TDDFT on the F centre (PBE0, in an embedded cluster) run on LiRbS (space group P4/nmm) finished: average TD-DFT excitation energy of the F-center absorption band = 2.55 eV, photon energy hν of the lowest F-centre band component (TDDFT) = 2.36 eV, TD-DFT splitting of the F-centre absorption band = 0.28 eV